Crystal & System & Theory & Remark & Fermi-contact hyperfine coupling a for silicon-29 [MHz] & Anisotropic HF interaction constant b for ²⁹Si (defined by A∥ = a + 2b) [MHz] \\
\hline
diamond cubic Si & $\mathrm{Pt_{i}}$, charge +1, spin 1/2, about C2h symmetry, nucleus: Si with 4 Si at 2.32 to 2.36 Å, 2.32 Å from the atom with the most spin, mean of 2 alike & PBEsol on HSE06 geometries & probably depends on the cell's size; the isotropic part lacks core polarization & 2.15 & -0.75 \\